Simulation summary

VN (P6̄m2), hydrogen trapped by the vanadium vacancy, H neighboring 1 N, incl. V vacancy formation, μ_H from H₂(g), μ_V from pure V
functional: r2SCAN+rVV10 on rescaled r2SCAN geometries
remark: not checked against measurements
solution energy without ZPE correction: 5.15 eV
energy of dissolution (r2SCAN ZPVE included): 5.30 eV

gas-phase dissociative ionization e⁻ + SbH2(OEt) → SbH(OEt)⁺ + H + 2 e⁻
functional: ωB97M-V//ωB97X-D3(BJ)
remark: not checked against measurements
thermochemical reaction threshold ΔE(0 K): 10.35 eV

the gas-phase reaction Al(CH3CH(CH2)CH3)2Br → Al(CH3CH(CH2)CH3)Br + CH3CH(CH2)CH3
functional: rev-vdW-DF2//PBE0-D3(BJ)
remark: not checked against measurements
reaction enthalpy at 298 K: 302.8 kJ/mol

a free-standing (001) film of 6 cation layers cut from β (C2/m) Ga2O3, indexed on a 12.2 × 3.0 × 5.8 Å cell, 2×1 cell, with 1 H2O taken up on each face per 37 Å² cell
functional: PBEsol on r2SCAN+rVV10 geometries
remark: the same calculation in r2SCAN+rVV10 missed its lab check
E_surf (mean of both faces, relative to the crystal and free H2O at 0 K): 0.5 J/m²
mean H₂O uptake energy per molecule, relative to the adsorbate-free film (negative if downhill): -2.128 eV